r2SCAN+D3(BJ) predicts that a two-dimensional (2D) nanosheet of Hf₂VSnS₈ (P2/m, No. 10) (N = 2 layers) has a VBM depth below vacuum of 6.50 eV.
GGA-PBEsol predicts that the (112̄0) surface plane of InAl₃As₂Sb₂ (R3m, No. 160) (t_film = 4.3 Å) has a VBM depth below vacuum of 5.27 eV.